DFT results

rev-vdW-DF2 run on MoO2 adsorbed on Si-terminated Mo3Si(110) precovered with 14.8 Si per nm², 1.35 nm² cell (remark: the surface itself rearranges; a ligand has nearly left the adsorbed molecule; the layer has a lower arrangement that the search missed) finished: d_min(Mo–Si), adsorbate Mo to surface Si = 2.47 Å, shortest molybdenum-molybdenum bond from adsorbate to surface = 3.24 Å, d_min(O–Si), adsorbate O to surface Si = 1.74 Å, max. Mo-O bond length (adsorbate) = 2.22 Å